DFT results

formula	case	theory	remark	²⁹Si Fermi contact term [MHz]	²⁹Si anisotropic hyperfine parameter b (with A∥ = a + 2b) [MHz]
4H-SiC	Mg–Mg complex (Mg_Si–Mg_Si), 4H polytype, charge 0, spin 2, on the hexagonal site of Si and the quasi-cubic site of Si, about C1 symmetry, nucleus: Si with 4 C at 1.84 to 1.88 Å, 3.89 Å from the atom with the most spin	HSE06	a state with opposed spins is lower; the ground state is unsure; the isotropic part lacks core polarization	13.5	0.25